Computed values

1. rock salt TaC, under biaxial strain of +0.8% in the (001) plane: PET-OMAD-S (machine-learned potential) total energy per atom referenced to zero strain 3.097 meV per atom, average of the two in-plane principal stresses (tension taken as positive) 5.599 GPa